| compound | space group | functional | ΔHf [eV atom⁻¹] |
|---|---|---|---|
| Li₅AgO₄ | C2/m, no. 12 | SevenNet-l3i5 (machine-learned potential) | -1.5 |